Computed values

Calculations on BeZnGeSiAs4 in I-4 with SevenNet-0 (machine-learned potential) (remark: without LO-TO splitting) yield a maximum zone-center phonon frequency (no LO-TO splitting) of 441 cm⁻¹. Calculations on Hf2NbIrO8 in Cmm2 with PET-OMAD-S (machine-learned potential) (remark: without LO-TO splitting) yield a maximum zone-center phonon frequency (no LO-TO splitting) of 760 cm⁻¹. Calculations on NiCuSb2 in P-3m1 (+1% equibiaxial strain in (11-20)) with GGA-PBEsol (remark: without LO-TO splitting) yield a maximum zone-center phonon frequency (no LO-TO splitting) of 228 cm⁻¹. Calculations on Ag2InAlS2Se2 in C2 with GGA-PBEsol (remark: without LO-TO splitting) yield a maximum zone-center phonon frequency (no LO-TO splitting) of 415 cm⁻¹. With GGA-PBEsol, we obtain for FeCu2Ga4 in I4/mmm (-1% biaxial strain in the (100) plane) (remark: without LO-TO splitting) a maximum zone-center phonon frequency (no LO-TO splitting) of 306 cm⁻¹. Calculations on KInSe in Cmcm with PET-MAD-S 1.6 (machine-learned potential) (remark: without LO-TO splitting) yield a maximum zone-center phonon frequency (no LO-TO splitting) of 189 cm⁻¹. Calculations on ZrNbMoPd in F-43m with HSE (remark: without LO-TO splitting) yield a maximum zone-center phonon frequency (no LO-TO splitting) of 208 cm⁻¹. With DFT-LDA, we obtain for Pb4SnS3Se2 in I4mm (remark: without LO-TO splitting) a maximum zone-center phonon frequency (no LO-TO splitting) of 205 cm⁻¹. Calculations on TaCo2 in Cmmm with r²SCAN (remark: without LO-TO splitting) yield a maximum zone-center phonon frequency (no LO-TO splitting) of 288 cm⁻¹. Calculations on CrB-type TaB ([100]–[010] shear strain: +1.5%) with HSE03 (remark: without LO-TO splitting) yield a maximum zone-center phonon frequency (no LO-TO splitting) of 604 cm⁻¹. Calculations on Nb2Ru2CN in Pm with GGA-PBEsol (remark: without LO-TO splitting) yield a maximum zone-center phonon frequency (no LO-TO splitting) of 623 cm⁻¹. Calculations on CsRbMg2Sb2 in P4mm with vdW-DF3-opt1 (remark: without LO-TO splitting) yield a maximum zone-center phonon frequency (no LO-TO splitting) of 256 cm⁻¹.